First-principles data

SrHgSn (space group #186) by r2SCAN meta-GGA -> color coordinate L* 85, CIELAB a* -2, CIELAB b* (+ yellow, − blue) 5, metric chroma C*ab 6
AgPd2Te4 (space group Fd-3m) by r²SCAN+rVV10 -> color coordinate L* 77, CIELAB a* -2, CIELAB b* (+ yellow, − blue) -1, metric chroma C*ab 2
Ta5AlP2 (space group #140) by r2SCAN meta-GGA -> color coordinate L* 79, CIELAB a* -2, CIELAB b* (+ yellow, − blue) 5, metric chroma C*ab 5
Ba4Pd3Ag (space group #25) by r2SCAN meta-GGA -> color coordinate L* 71, CIELAB a* 1, CIELAB b* (+ yellow, − blue) 0.00, metric chroma C*ab 1
Mg3Pt4Ga4 (space group #71) by r2SCAN meta-GGA -> color coordinate L* 83, CIELAB a* 0.00, CIELAB b* (+ yellow, − blue) 7, metric chroma C*ab 7
Ba2Au6Si3 (space group #189) by r2SCAN meta-GGA -> color coordinate L* 74, CIELAB a* 5, CIELAB b* (+ yellow, − blue) 7, metric chroma C*ab 9
TiFe6Ge (space group #123) by r2SCAN meta-GGA -> color coordinate L* 77, CIELAB a* 2, CIELAB b* (+ yellow, − blue) -1, metric chroma C*ab 2
Ta12Sn3Bi (space group #47) by r2SCAN meta-GGA -> color coordinate L* 79, CIELAB a* -1, CIELAB b* (+ yellow, − blue) 3, metric chroma C*ab 3
Th3Co3Sb4 (space group #220) by r2SCAN meta-GGA -> color coordinate L* 73, CIELAB a* 1, CIELAB b* (+ yellow, − blue) -3, metric chroma C*ab 3
Y3Ga3Si2 (space group #63) by r2SCAN meta-GGA -> color coordinate L* 76, CIELAB a* 0.00, CIELAB b* (+ yellow, − blue) 1, metric chroma C*ab 1
CaNiSb (space group #109) by r2SCAN meta-GGA -> color coordinate L* 74, CIELAB a* 2, CIELAB b* (+ yellow, − blue) 14, metric chroma C*ab 14
Y6As3PS2 (space group #12) by r2SCAN meta-GGA -> color coordinate L* 57, CIELAB a* -1, CIELAB b* (+ yellow, − blue) -8, metric chroma C*ab 8
Pt8Si2B (space group C2/m) by r2SCAN meta-GGA -> color coordinate L* 83, CIELAB a* -2, CIELAB b* (+ yellow, − blue) 3, metric chroma C*ab 4
Li2IrIn (space group #216) by r2SCAN meta-GGA -> color coordinate L* 84, CIELAB a* 1, CIELAB b* (+ yellow, − blue) 6, metric chroma C*ab 6
pyrite-type PbO2 by r2SCAN meta-GGA -> color coordinate L* 53, CIELAB a* 0.00, CIELAB b* (+ yellow, − blue) -1, metric chroma C*ab 1
Sr3Au4Si2 (space group #12) by r2SCAN meta-GGA -> color coordinate L* 80, CIELAB a* -2, CIELAB b* (+ yellow, − blue) 4, metric chroma C*ab 4